1. amorphous InGaZnO4 (cooled at 270 K/ps), O atom (bonded to 1 In, 1 Ga and 1 Zn; 2.78 Å from the defect) at an O vacancy (charge +2; the missing O was bonded to 2 In and 2 Zn; nearest metals In at 2.4 Å, Zn at 2.4 Å, In at 2.4 Å, Zn at 2.5 Å and Zn at 3.2 Å): DFT (r2SCAN) (remark: such values missed their lab check; a learned potential made the glass) ¹⁷O quadrupolar coupling constant C_Q 5.26 MHz, electric field gradient asymmetry parameter 0.26
2. a-In-Zn-O (cation ratio In:Zn = 1:3), O atom (bonded to 2 In and 2 Zn; 2.87 Å from the defect) at an O vacancy (charge 0; the missing O was bonded to 2 In and 2 Zn; nearest metals In at 1.4 Å, Zn at 2.1 Å, In at 2.7 Å, Zn at 3.2 Å and Zn at 3.3 Å): HSE06 on r²SCAN geometries (remark: such values missed their lab check; a learned potential made the glass; includes a lasting rearrangement of the glass) ¹⁷O quadrupolar coupling constant C_Q 3.53 MHz
3. a-In-Zn-O (cation ratio In:Zn = 2:1), O atom (bonded to 4 In; 3.04 Å from the defect) at an O vacancy holding one H (charge +1; as H on metal; the missing O was bonded to 4 In; nearest metals In at 2.1 Å, In at 2.2 Å, In at 2.6 Å, In at 3.0 Å and In at 3.5 Å): HSE06 on r²SCAN geometries (remark: such values missed their lab check; a learned potential made the glass) ¹⁷O quadrupolar coupling constant C_Q -2.36 MHz
4. amorphous multicomponent oxide with In, Ga and Zn cations in a mole ratio of 5:1:3, O atom (bonded to 4 In; 2.36 Å from the defect) at an O vacancy (charge +2; the missing O was bonded to 4 In; nearest metals In at 2.1 Å, In at 2.4 Å, In at 2.5 Å, In at 2.6 Å and Zn at 3.7 Å): DFT (r2SCAN) (remark: such values missed their lab check; a learned potential made the glass) ¹⁷O quadrupolar coupling constant C_Q 2.48 MHz, electric field gradient asymmetry parameter 0.55
5. a-In-Ga-O (cation ratio In:Ga = 3:1), O atom (bonded to 4 In; to 3 In without the defect; 2.47 Å from the defect) at interstitial H (charge -1; as H on metal; nearest metals In at 1.8 Å, In at 2.0 Å, Ga at 2.4 Å, In at 2.9 Å and In at 3.5 Å): DFT (r2SCAN) (remark: such values missed their lab check; a learned potential made the glass; usually not the lowest form at this charge; includes a lasting rearrangement of the glass) ¹⁷O quadrupolar coupling constant C_Q 3.47 MHz, electric field gradient asymmetry parameter 0.74
6. amorphous In2O3, O atom (bonded to 3 In; 3.21 Å from the defect) at an O vacancy holding one H (charge -1; as H on metal; the missing O was bonded to 3 In; nearest metals In at 1.4 Å, In at 1.9 Å, In at 2.3 Å, In at 3.1 Å and In at 3.8 Å): DFT (r2SCAN) (remark: such values missed their lab check; a learned potential made the glass; metals trap two of the electrons, and in HSE06 such forms are almost never as stable as charge +1) ¹⁷O quadrupolar coupling constant C_Q 4.62 MHz, electric field gradient asymmetry parameter 0.79
7. amorphous In-Ga-Zn oxide (In:Ga:Zn = 2:1:2), O atom (bonded to 1 In, 1 Ga and 1 Zn; to 2 In, 1 Ga and 1 Zn without the defect; 2.32 Å from the defect) at an O vacancy (charge 0; the missing O was bonded to 1 In and 2 Ga; nearest metals Ga at 1.2 Å, In at 1.9 Å, Ga at 2.1 Å, Ga at 3.3 Å and Zn at 3.4 Å): DFT (r2SCAN) (remark: such values missed their lab check; a learned potential made the glass; it may ionize in a larger cell; the sign means little, as η is near 1) ¹⁷O quadrupolar coupling constant C_Q -4.38 MHz, electric field gradient asymmetry parameter 0.94
8. amorphous In-Ga oxide (In:Ga = 1:5), O atom (bonded to 1 In and 2 Ga; to 2 In and 2 Ga without the defect; 2.98 Å from the defect) at an O vacancy (charge +2; the missing O was bonded to 2 In and 2 Ga; nearest metals Ga at 2.0 Å, In at 2.4 Å, In at 3.0 Å, Ga at 3.1 Å and In at 3.3 Å): HSE06 on r²SCAN geometries (remark: such values missed their lab check; a learned potential made the glass; includes a lasting rearrangement of the glass) ¹⁷O quadrupolar coupling constant C_Q 5.44 MHz
9. amorphous multicomponent oxide with In, Ga and Zn cations in a mole ratio of 1:3:2, O atom (bonded to 2 Ga and 1 Zn; 2.64 Å from the defect) at interstitial H (charge +1; as a hydroxyl; nearest metals Zn at 2.4 Å, Zn at 2.5 Å, Ga at 2.6 Å, Zn at 2.7 Å and In at 2.7 Å): HSE06 on r²SCAN geometries (remark: such values missed their lab check; a learned potential made the glass) ¹⁷O quadrupolar coupling constant C_Q 4.82 MHz
10. amorphous In-Ga-Zn oxide (In:Ga:Zn = 3:1:1), O atom (bonded to 3 In and 1 Zn at 2.01 to 2.47 Å), defect-free, quenched sample 3: HSE06 on r²SCAN geometries (remark: such values missed their lab check; a learned potential made the glass) ¹⁷O quadrupolar coupling constant C_Q -1.99 MHz
11. amorphous multicomponent oxide with In, Ga and Zn cations in a mole ratio of 1:1:4, O atom (bonded to 1 In, 1 Ga and 1 Zn at 1.82 to 2.16 Å), pristine structure from quench run 3: DFT (r2SCAN) (remark: such values missed their lab check; a learned potential made the glass; the sign means little, as η is near 1) ¹⁷O quadrupolar coupling constant C_Q 4.84 MHz, electric field gradient asymmetry parameter 0.91
12. amorphous In-Ga-Zn oxide (In:Ga:Zn = 3:1:2), O atom (bonded to 4 In; 3.24 Å from the defect) at interstitial H (charge +1; as a hydroxyl; nearest metals In at 2.6 Å, In at 2.6 Å, In at 2.7 Å, In at 3.1 Å and In at 3.3 Å): HSE06 on r²SCAN geometries (remark: such values missed their lab check; a learned potential made the glass) ¹⁷O quadrupolar coupling constant C_Q 1.70 MHz
13. amorphous multicomponent oxide with In, Ga and Zn cations in a mole ratio of 4:2:3, O atom (bonded to 4 In; 4.00 Å from the defect) at an O vacancy holding two H (charge +2; as one H on metal and a hydroxyl; the missing O was bonded to 3 In and 1 Zn; nearest metals In at 2.0 Å, Zn at 2.1 Å, In at 2.3 Å, In at 2.7 Å and Ga at 3.1 Å): LAK on r²SCAN geometries (remark: such values missed their lab check; a learned potential made the glass) ¹⁷O quadrupolar coupling constant C_Q -3.30 MHz
14. amorphous In-Ga-Zn oxide (In:Ga:Zn = 2:1:3), O atom (bonded to 2 In and 2 Zn at 2.04 to 2.15 Å), defect-free, quenched sample 2: HSE06 on r²SCAN geometries (remark: such values missed their lab check; a learned potential made the glass) ¹⁷O quadrupolar coupling constant C_Q -3.06 MHz
15. amorphous In-Ga oxide (In:Ga = 2:1), O atom (bonded to 2 In and 2 Ga; 3.77 Å from the defect) at interstitial H (charge +1; as a hydroxyl; nearest metals Ga at 2.5 Å, Ga at 2.6 Å, Ga at 2.6 Å, In at 2.8 Å and In at 2.9 Å): HSE06 on r²SCAN geometries (remark: such values missed their lab check; a learned potential made the glass) ¹⁷O quadrupolar coupling constant C_Q -1.92 MHz